Simulation summary

CuMnBr4 (I-4), wavelength: 270 / HSE06 with independent particles / α_HSE06(270 nm) 3.205 per μm / electronic contribution to the relative permittivity from HSE06 bands at the independent-particle level 3.74